DFT results

We ran PBEsol on Mg2Zn3O5 (R3m, rhombohedral) and found that its a is 3.230 Å, its length of lattice vector c is 39.42 Å, its mass density is 4.543 g/cc and its ⟨dNN⟩ is 1.972 Å.